Calculated properties

Zn₂BeSSe₂(100) surface in Imm2, no. 44, slab thickness = 5.7 Å; DFT-r2SCAN; valence band maximum below the vacuum level 5.99 eV
ordered InP₀.₇₅As₀.₂₅(112̄0) surface in P3m1, no. 156, slab thickness = 8.4 Å; DFT-r2SCAN; valence band maximum below the vacuum level 5.53 eV
ordered Cd₀.₆Zn₀.₄Se₀.₄Te₀.₆(100) surface in Imm2, no. 44, slab thickness = 8.7 Å; MS-B86bl; valence band maximum below the vacuum level 5.21 eV
Cd₃S₂Se(010) surface in Cc, no. 9, slab thickness = 3.6 Å; DFT-r2SCAN; valence band maximum below the vacuum level 5.92 eV
Au₂SrSiSe₄(010) surface in I222, no. 23, slab thickness = 7.7 Å; DFT-PBEsol; valence band maximum below the vacuum level 5.34 eV
ordered In₀.₄Al₀.₆P₀.₆As₀.₄(010) surface in Cm, no. 8, slab thickness = 8.1 Å; DFT-r2SCAN; valence band maximum below the vacuum level 5.64 eV
Ga4BP4Sb in R3m, (11-20) surface, 3.8 Å film; r²SCAN+D4; valence band maximum below the vacuum level 5.52 eV
AuCsClF₂(100) surface in C2/m, no. 12, slab thickness = 9.4 Å; HSEsol; valence band maximum below the vacuum level 6.76 eV
Y₂O₃ (yttrium(III) oxide), (001)-oriented film, thickness t ≈ 13 Å; DFT (LDA); valence band maximum below the vacuum level 4.37 eV
ordered Hf₀.₅Ti₀.₅PtSe₄ in C2, no. 5, nanosheet, 2-layer slab; rev-vdW-DF2 (remark: doubtful: the cells may differ in a second way, such as a distortion that only some of them made, so their differences needn't come from the stated change); valence band maximum below the vacuum level 5.64 eV
CrLiRb₂I₆(101̄0) surface in P3̄m1, no. 164, slab thickness = 6.8 Å; DFT (LDA); valence band maximum below the vacuum level 5.10 eV
Cd₃S₂Te(112̄0) surface in P3m1, no. 156, slab thickness = 8.5 Å; HISS+SOC; valence band maximum below the vacuum level 6.20 eV